With r2SCAN, we obtain for intermetallic Zr<sub>2</sub>TaIr (P4<sub>2</sub>/mmc, #131) a density of states within about 0.2 eV of the Fermi level of 0.884 states/eV per atom.
With HSE06, we obtain for TiRu2Ni (P4/mmm) a density of states within about 0.2 eV of the Fermi level of 0.722 states/eV per atom, a mean Fermi velocity of 5.240 10⁵ m/s, a shear modulus (Hill average) of 111.7 GPa, a Young's modulus (Hill average) of 293.1 GPa, an elastic constant C11 of 376.7 GPa and an elastic constant C12 of 181.1 GPa.
With PBEsol+SOC, we obtain for YTiNbIr2 (I-4m2) a density of states within about 0.2 eV of the Fermi level of 0.689 states/eV per atom.
With HSE06, we obtain for Nd<sub>2</sub>PtPdP<sub>2</sub> (neodymium platinum palladium phosphide) (P-6m2, #187) (lattice parameters set to La<sub>2</sub>PtPdP<sub>2</sub> values) a density of states within about 0.2 eV of the Fermi level of 0.203 states/eV per atom, a spin polarisation near the Fermi level of 42.44 % and a largest spin moment on one atom of 3.061 μB.
Calculations on Hf<sub>2</sub>InO (hafnium indium oxide) (R3m, #160) with PBEsol yield a density of states within about 0.2 eV of the Fermi level of 0.651 states/eV per atom, a mean Fermi velocity of 2.616 10⁵ m/s, a shear modulus (Hill average) of 50.39 GPa, a Young's modulus (Hill average) of 135.1 GPa, an elastic constant C11 of 228.6 GPa and an elastic constant C12 of 51.97 GPa.
With PBEsol, we obtain for Zr2Fe2Al (Immm) (+1.5% uniaxial strain along [100]) a density of states within about 0.2 eV of the Fermi level of 0.752 states/eV per atom, an energy relative to the unstrained cell of 1.358 meV/atom and a uniaxial stress, positive in tension of 1.826 GPa.
With optB88-vdW, we obtain for ZrSn<sub>2</sub>S<sub>3</sub>Te<sub>3</sub> (P3m1, #156) a density of states within about 0.2 eV of the Fermi level of 0.317 states/eV per atom.
Calculations on Sr2PtP (Amm2) with LDA yield a density of states within about 0.2 eV of the Fermi level of 0.569 states/eV per atom and a mean Fermi velocity of 3.087 10⁵ m/s.
Calculations on Au3Zn2 (Immm) (on the lattice of Au3Cu2) with rev-vdW-DF2 yield a density of states within about 0.2 eV of the Fermi level of 0.250 states/eV per atom.
Calculations on Cu2InSb2 (P-3m1) (on the lattice of Zn2InSb2) with r2SCAN yield a density of states within about 0.2 eV of the Fermi level of 0.460 states/eV per atom, a Drude plasma energy (mean over directions) of 5.619 eV, a Drude plasma energy (in the basal plane) of 5.812 eV, a Drude plasma energy (along c) of 5.212 eV, a resistivity times mean free path, ρλ (mean over directions) of 13.42 10⁻¹⁶ Ω m² and a resistivity times mean free path, ρλ (in the basal plane) of 12.45 10⁻¹⁶ Ω m².
Calculations on B1 HfN (+1.2% strain applied along the [111] axis) with PBEsol+SOC yield a density of states within about 0.2 eV of the Fermi level of 0.295 states/eV per atom, a mean Fermi velocity of 10.86 10⁵ m/s, an energy relative to the unstrained cell of 1.714 meV/atom and a uniaxial stress, positive in tension of 3.927 GPa.
Calculations on intermetallic AlW<sub>4</sub> (I4/m, #87) with optB86b-vdW yield a density of states within about 0.2 eV of the Fermi level of 0.490 states/eV per atom.
Calculations on intermetallic Nb<sub>5</sub>Pt<sub>3</sub> (Cmmm, #65) with r2SCAN+SOC yield a density of states within about 0.2 eV of the Fermi level of 0.719 states/eV per atom.
With PBEsol+SOC, we obtain for Hf<sub>2</sub>CrN (hafnium chromium nitride) (Immm, #71) a density of states within about 0.2 eV of the Fermi level of 0.763 states/eV per atom, a largest spin moment on one atom of 0.330 μB and a largest orbital moment on one atom, in size of 0.011 μB.
With HSE06, we obtain for intermetallic Al<sub>2</sub>LaZn<sub>3</sub> (P6/mmm, #191) a density of states within about 0.2 eV of the Fermi level of 0.452 states/eV per atom.
With PBEsol, we obtain for Mg2Zr2Ga (I4/mmm) a density of states within about 0.2 eV of the Fermi level of 0.616 states/eV per atom, a shear modulus (Hill average) of 35.03 GPa, a Young's modulus (Hill average) of 90.09 GPa, an elastic constant C11 of 109.7 GPa, an elastic constant C12 of 64.41 GPa and an elastic constant C13 of 43.16 GPa.